We ran r2SCAN on GeSi3W2 [C2, no. 5] and found that its mean distance from the W site to its 10 nearest neighbours is 2.642 Å.
We ran r2SCAN on Al2Si4W3 [C2, no. 5] and found that its mean distance from the W site to its 10 nearest neighbours is 2.660 Å.